Calculated properties

Compound, Symmetry, Method, Cell volume per atom [Å³ per atom]
Hg4SSe2Te, "C2/m, no. 12", PET-OMAD-S (machine-learned potential), 23.3